Calculated properties

HfO₂ [Pca2₁, No. 29], F substituting for O neighboring Sr substituting for Hf, charge 0, spin 1/2, on the O site with 3 Hf at a mean 2.10 Å, about C1 symmetry, nucleus: O with 1 O at 2.07 Å and 4 Hf at 2.17 to 2.33 Å, 2.07 Å from the atom with the most spin / DFT-HSE06 (remark: this charge is never the stable one; the electron may be partly the host's own) / net p-electron spin within the atom's projector augmented-wave sphere: 0.308 electrons
dissociation of adsorbed (CH₃)₂NNH₂ into adsorbed CH₃N(CH₂)NH₂ and H on O-precovered Mo(110) (10.7 O atoms per nm²), 1.12 nm² surface supercell / r2SCAN+rVV10//rev-vdW-DF2 (remark: the same calculation in rev-vdW-DF2 missed its lab check on clean surfaces' barriers; the layer rearranges into a higher form than its reference, and a lower one may exist; the layer has a lower arrangement that the search missed; the barrier may be too high, as the path starts above the reactants' lowest state) / activation energy (Ea) relative to the adsorbed reactant state: 1.62 eV
BP (F-43m) with Ge on 3.12% of the B sites (1.3×10²¹ cm⁻³), periodic array of neutral dopants, at the undoped r2SCAN lattice, no spin-orbit coupling / DFT-r2SCAN (remark: not checked against measurements) / EF − E_CBM: 0.279 eV
vitreous CaMgSi₂O₆, one H2 molecule, energetically preferred site in one glass model, centered 2.62 Å from the nearest atom of the unperturbed network, closest approach H–O at 2.38 Å / r2SCAN+rVV10 (remark: not checked against measurements; a learned potential made the glass) / dissolution energy (referenced to the free gas, negative if favorable): -0.08 eV / zero-point energy correction to the solution energy: 0.11 eV
amorphous In-Zn oxide (In:Zn = 1:2), Zn atom (bonded to 4 O; 2.36 Å from the defect) at an O vacancy holding one H (charge -1; as H on metal; the missing O was bonded to 2 In and 2 Zn; nearest metals Zn at 1.9 Å, In at 2.1 Å, Zn at 2.4 Å, In at 2.5 Å and Zn at 2.9 Å) / DFT-r2SCAN (remark: not checked against measurements; a learned potential made the glass; it may ionize in a larger cell; metals trap two of the electrons, and in HSE06 such forms are almost never as stable as charge +1; includes a lasting rearrangement of the glass; without the cell's charged background, about 0.2 eV higher per unit of positive charge; with the core hole its sign may differ) / initial-state Zn 1s binding energy relative to the average for zinc in the defect-free film: -0.01 eV / change in the atom's initial-state Zn 1s binding energy on introducing the defect: 0.20 eV
initially clean Si(100)-p(2×2) with buckled dimers after adsorption of 6.8 N atoms per nm², reaction NH3(g) → N(surface) + 3/2 H2(g), surface unit cell of 1.18 nm² / HSE06//r2SCAN+rVV10 (remark: r2SCAN+rVV10 missed its lab check on metals; a rebuilt layer, which a real surface needn't reach) / ΔEr averaged over coverage from 0 to this value: -0.09 eV
amorphous InGaZnO_x (In/Ga/Zn molar ratio 2/3/1), Ga atom (bonded to 5 O; 2.88 Å from the defect) at an O vacancy holding two H (charge +2; as one H on metal and a hydroxyl; the missing O was bonded to 1 In and 2 Ga; nearest metals Ga at 1.8 Å, In at 2.2 Å, Ga at 2.5 Å, Ga at 3.4 Å and Ga at 3.8 Å) / LAK on r2SCAN geometries (remark: such values missed their lab check; a learned potential made the glass) / ⁷¹Ga NMR quadrupolar coupling parameter C_Q: 8.7 MHz
Mo₃Si [Pm3̄n, No. 223], solute Co atoms, rich limits from the elemental reference phases or the onset of spontaneous vacancy formation, neglecting secondary compound phases / DFT-r2SCAN (remark: this method missed its lab check; this route is in doubt) / Mo-rich equilibrium activation enthalpy of diffusion via V_Mo, with its most stable site as the zero of energy: 5.14 eV / Q (V_Mo mechanism, equilibrium, Si-rich, from the most stable site): 3.77 eV
Ge(001)-(2×1) with all other surface sites capped by Cl, reaction F* + H* → HF(g) (recombinative desorption) at the two atoms of one dimer (Ge-F and Ge-H), surface cell area 2.56 nm² / transition-state theory on r2SCAN+rVV10 (remark: this method missed its lab check on barriers) / log10 of the rate constant in s⁻¹ at 300 °C: -1.4 / log10 of the rate constant in s⁻¹ at 400 °C: 0.7 / log10 of the rate constant in s⁻¹ at 500 °C: 2.4
product complex of the gas-phase ligand exchange Rh(C2H4)2(acac) + SiH2Cl2 → Rh(C2H4)2Cl + SiH2ClOC(CH3)(CHC(CH3)(O)), singlet; acac: acetylacetonate / PBE0-D3(BJ)//ωB97X-D3(BJ) (remark: not checked against measurements) / relative enthalpy at 298 K (vs. separated reactants): -35.2 kJ mol⁻¹
TiSi₂ [Cmcm, No. 63], mode I cleavage on (001), C49-type cell (a < c < b), separation between atomic layers spaced 1.78 Å, both cleaved surfaces exposing Ti and Si / DFT-r2SCAN / cohesive stress at a rigid separation of 1.05 Å: 15.5 GPa / cohesive stress at a rigid separation of 1.4 Å: 6.65 GPa / cohesive stress at a rigid separation of 1.9 Å: 2.88 GPa / cohesive stress at a rigid separation of 2.6 Å: 1.46 GPa / cohesive stress at a rigid separation of 3.6 Å: 0.61 GPa
amorphous GeS2, one H2O molecule, at one cell's bottleneck, centred 2.58 Å from the nearest atom of the undisturbed glass, closest contact H to S 2.44 Å, at the transition state / r2SCAN+rVV10 (remark: a learned potential made the glass; what the saddle joins is unconfirmed; the barrier is only a lower bound for its path; one of the path's saddles is unconfirmed, so the barrier may be too low; a lower path may be missing) / harmonic vibrational frequency of the guest's highest mode with the glass atoms frozen: 3760 1/cm / harmonic vibrational frequency of the guest's 2nd highest mode with the glass atoms frozen: 3650 1/cm / 3rd highest guest harmonic frequency in the frozen-host approximation: 1580 1/cm / 4th highest harmonic eigenfrequency of the guest with the glass immobilised: 410 1/cm / 5th highest harmonic eigenfrequency of the guest with the glass immobilised: 350 1/cm / 6th highest harmonic eigenfrequency of the guest with the glass immobilised: 220 1/cm
periclase (MgO), Ni substituting for Mg, charge +1, spin 1/2, about D4h symmetry, nucleus: Ni with 6 O at 1.94 to 2.13 Å, part of the defect and with the most spin / DFT-HSE06 (remark: transition-metal guests' couplings missed their lab check; much of the isotropic part may be the PAW potential's error; the orbital term is left out, and may be large) / smallest-magnitude principal value of the ⁶¹Ni hyperfine tensor: -89.1 MHz / ⁶¹Ni principal hyperfine coupling constant of intermediate magnitude: 119 MHz / ⁶¹Ni A-tensor principal value of greatest magnitude: 119 MHz / core-electron contribution to the isotropic hyperfine constant A_iso of nickel-61: 93.5 MHz
vitreous Sc₂O₃, reaction Sc-O + HF → Sc-F + H-O of one molecule with one Sc-O bond, reaction at one typical 2.04 Å bond, where the attacked Sc has 5 O ligands and the departing O binds 4 Sc at 88°, 89° and 134° to that bond / r2SCAN+rVV10 (remark: a learned potential made the glass; the molecule falls apart with no barrier; the attacked bond doesn't fully break) / calculated Γ-point band gap of the product supercell: 4.24 eV
α-quartz SiO₂(0001) with a geminal silanol density of 9.7 nm⁻², surface O atom (bonded to Si, and to Si of the adsorbate; accepting an H bond from O; 0.1 Å above the adsorbate-free surface's top heavy atom) beside the adsorbed product of the step O-H* + SiH3(NiPr2) → O-SiH3* + HNiPr2, adsorbate coverage of 0.70 per nm² / PBEsol ΔSCF on r2SCAN+rVV10 geometries (remark: its lab check passed, but had no case like this; the product may have lower forms) / EB(O 1s) (adsorbate-free surface E_vac = 0, calibrated to one experimental line): 538.17 eV / O 1s core-level shift with respect to the substrate line: 0.19 eV
zinc blende AlN with Sr on 16.7% of the cation sites and Ti on 16.7% of the cation sites, stress-free, one quasi-random Al32Sr8Ti8N48 cell / DFT-r2SCAN (remark: not checked against measurements) / a-axis length: 4.595 Å
perovskite SrZrO₃:Mg,Ta (1 Mg_Zr + 2 Ta_Zr per 8 f.u.), lowest-energy ordering found, zero-stress cell, space group P1̄, pseudocubic lattice parameters a ≤ b ≤ c, single domain at 0 K under fixed strain / DFT (LDA) (remark: the same calculation in r2SCAN+rVV10 missed its lab check) / mean zero-frequency dielectric permittivity ε(0): 35.9 / total (electronic + ionic) dielectric constant along a: 35.4 / static κ along the b axis: 38.2 / static εr along c: 34.1
O out-diffusion at the Mo/Si-terminated (110) face of tetragonal MoSi₂, O areal density 1.9 nm⁻², from the energetically preferred site 2.15–4.3 Å below the surface to that in the top 2.15 Å / rev-vdW-DF2 + harmonic transition-state theory (remark: not checked against measurements) / log10 k (k in s⁻¹) at 200 °C: 4.8 / log10 k (k in s⁻¹) at 300 °C: 6.2 / log10 k (k in s⁻¹) at 400 °C: 7.3
dissociation of adsorbed SiCl₄ into SiCl₃* and Cl* on Ni-terminated δ-Ni₂Si(100) (lattice parameters b < a < c) bearing 15.3 Si atoms per nm², 1.05 nm² surface supercell / rev-vdW-DF2 (remark: this method missed its lab check on clean surfaces' barriers) / activation energy (Ea) relative to the adsorbed reactant state: 0.68 eV / transition-state energy relative to the separately adsorbed products: 1.58 eV / transition-state energy relative to the gas-phase reactant: 0.21 eV
α-quartz GeO2 [P3121], Hf on Ge's site next to a vacancy of Ge, charge -1, spin 1/2, about C1 symmetry, nucleus: Hf with 6 O at 1.97 to 2.57 Å, part of the defect, 2.57 Å from the atom with the most spin / DD-PBE0 on HSE06 geometries (remark: the isotropic part lacks core polarization) / Hf-177 isotropic HFCC: -5.04 MHz / ¹⁷⁷Hf anisotropic hyperfine parameter b (A∥ = a + 2b): -0.25 MHz
amorphous Ga-Zn oxide (Ga:Zn = 1:2), Ga atom (neighbours O at 1.85, 1.87 and 1.91 Å; H at 1.58 Å; nearest metal Zn at 2.96 Å; 1.58 Å from the defect) at an O vacancy holding two H (charge +2; as one H on metal and a hydroxyl; the missing O was bonded to 1 Ga and 3 Zn; nearest metals Ga at 1.7 Å, Zn at 2.3 Å, Zn at 2.8 Å, Zn at 3.0 Å and Zn at 3.4 Å) / r2SCAN ΔSCF (remark: not checked against measurements; a learned potential made the glass; without the cell's charged background, about 0.2 eV higher per unit of positive charge) / Ga 2p core-level binding energy shift relative to the Ga average in the defect-free film: -0.02 eV
amorphous indium-gallium oxide (2:1 In:Ga), O atom (bonded to 2 In and 2 Ga; 2.31 Å from the defect) at an O vacancy holding one H (charge -1; as H on metal; the missing O was bonded to 1 In and 2 Ga; nearest metals Ga at 1.7 Å, Ga at 1.9 Å, In at 1.9 Å, In at 3.2 Å and In at 3.3 Å) / DFT-r2SCAN (remark: such values missed their lab check; a learned potential made the glass; it may ionize in a larger cell; metals trap two of the electrons, and in HSE06 such forms are almost never as stable as charge +1; the sign means little, as η is near 1) / ¹⁷O quadrupolar coupling constant C_Q: -2.26 MHz / η (EFG): 0.92
the reaction Ni(dmap)2(g) + 2 SiH(CH3)3(g) → Ni(s) + 2 Si(CH3)3(OCH(CH2N(CH3)2)(CH3))(g) + H2(g), dmap: 1-dimethylamino-2-propoxide / rev-vdW-DF2 (remark: this method missed its lab check, putting depositions too far uphill) / ΔEel for the reaction: -2.34 eV / reaction free energy at 200 °C with each gas at 1 bar: -2.48 eV / reaction free energy at 300 °C with each gas at 1 bar: -2.51 eV / reaction free energy at 400 °C with each gas at 1 bar: -2.54 eV
hydroxylated monoclinic ZrO₂ (1̄11) facet with 4.5 μ-OH groups per nm², surface Zr atom (bonded to 6 O, and to Cl of the adsorbate; 1.2 Å below the adsorbate-free surface's top heavy atom) beside intact adsorbed TaCl5, adsorbate coverage of 0.75 per nm² / r2SCAN on r2SCAN+rVV10 geometries (remark: a bond of the surface opens) / Bader atomic charge q(Zr) in the electronic ground state: 2.67 e / Bader charge of Zr with the core hole (hole charge included): 2.70 e